First-principles data

Crystal  Symmetry  Theory  Result
AlIr₂Sc  Fm3̄m  DFT (r2SCAN)  interband ε2 (0.5 eV) 33; interband ε2 (0.75 eV) 38; interband ε2 (1 eV) 42; interband ε2 (1.25 eV) 40; interband ε2 (1.5 eV) 36; interband ε2 (2 eV) 30
AlB₄V₃  Pmmm  DFT (r2SCAN)  colour CIELAB (L*) 77; colour CIELAB (a*) -3; colour CIELAB (b*) 3; colour CIELAB (C*) 4
AsCu₂NiO₆  C2/c  r²SCAN+U  volume 9.9 Å³ per atom
Rb4KPu3O12  Im-3m  hybrid DFT (HSE06)  calculated band gap 2.22 eV
zircon-type cerium(III) vanadate  -  r²SCAN+U shifted to the HSE06 gap  refractive index at 589 nm (across c) 2.11; refractive index at 589 nm (along c) 2.35
AlGaMg  Pnma  DFT (r2SCAN)  quadrupole coupling size (Ga) 5.58 MHz; highest NQR line (Ga) 2.82 MHz; field gradient Vzz (Al) 0.28 ×10²¹ V/m²; field gradient's asymmetry (Al) 1; quadrupole coupling size (Al) 0.995 MHz; highest NQR line (Al) 0.263 MHz
Sr8In3  P-1  DFT (r2SCAN)  volume 40.9 Å³ per atom
C13H8Br2O  Ccc2  r²SCAN+SOC  valence spin splitting 0.00 meV; conduction spin splitting 0.00 meV